With r2SCAN, we obtain for the (1 0 0) facet of Heusler Ni2CuSn (top layer a half-occupied layer of Ni, then CuSn) a Δz of surface Ni (positive away from the slab center) of -0.39 Å.